Compound; Case; Theory; E_k of SiHCl2 normal to the surface (t = 18.39 fs) [eV]; E_k of SiHCl2 normal to the surface (t = 35.99 fs) [eV]; E_k of SiHCl2 normal to the surface (t = 57.99 fs) [eV]; E_k of SiHCl2 normal to the surface (t = 86.59 fs) [eV]; E_k of SiHCl2 normal to the surface (t = 126.19 fs) [eV]; E_k of SiHCl2 normal to the surface (t = 220.79 fs) [eV]
HCl-modified H-Si(111) (originally one H on each top Si, 5.2 HCl/nm² added); recoil ejection of SiHCl2 from the surface, SiHCl2 group with 1 Si–Si back-bond and its Si at 2.82 Å below the outermost atom, launched as a whole with 4.954 eV along the outward normal, 1.15 nm² surface cell, T = 0 K, single trajectory; r2SCAN molecular dynamics; 4.19; 3.20; 2.18; 1.23; 0.41; 0.09